Calculated properties

Compound	Symmetry	Case	Theory	Remark	Net spin moment of the cell [μB]	Largest spin moment on one atom [μB]
Sn2PtS3Se3	P3m1	Ga substituting for Sn (site 1 of 2), 25% Ga	r2SCAN+D3(BJ)	doubtful	0.165	0.116